DFT results

Sc₅Rh (space group C2/m, No. 12) by r2SCAN => E_f -0.33 eV/atom